Simulation summary

transition-state theory on r2SCAN+rVV10 run on Si(111), with one H on each top Si atom, etch step (*Si)GeH3 + H2O(g) → *SiH + GeH3(OH)(g) (H2O breaking the last Ge-Si back bond), 1.15 nm² cell (remark: this method missed its lab check on barriers) finished: log10 of the rate of crossing the barrier in s⁻¹ (from the gas at 1 Torr, per free site, 25 °C) = -26.4, log10 of the rate of crossing the barrier in s⁻¹ (from the gas at 1 Torr, per free site, 250 °C) = -14.2, log10 of the rate of crossing the barrier in s⁻¹ (from the gas at 1 Torr, per free site, 600 °C) = -7.6, log10 of the rate constant of crossing the barrier in s⁻¹ (from the adsorbed state, 25 °C) = -20.4
transition-state theory on r2SCAN+rVV10 run on H/Ge(111) at a coverage of one H on every top-layer Ge atom, etch step (*Ge)3GeF + H2O(g) → (*Ge)2GeF(OH) + *GeH (H2O breaking the Ge-Ge back bond), 1.25 nm² slab model (remark: this method missed its lab check on barriers) finished: log10 of the rate of crossing the barrier in s⁻¹ (from the gas at 1 Torr, per free site, 25 °C) = -23.0, log10 of the rate of crossing the barrier in s⁻¹ (from the gas at 1 Torr, per free site, 250 °C) = -12.2, log10 of the rate of crossing the barrier in s⁻¹ (from the gas at 1 Torr, per free site, 600 °C) = -6.2, log10 of the rate constant of crossing the barrier in s⁻¹ (from the adsorbed state, 25 °C) = -18.5, log10 of the rate constant of crossing the barrier in s⁻¹ (from the adsorbed state, 250 °C) = -6.0, log10 of the rate constant of crossing the barrier in s⁻¹ (from the adsorbed state, 600 °C) = 0.7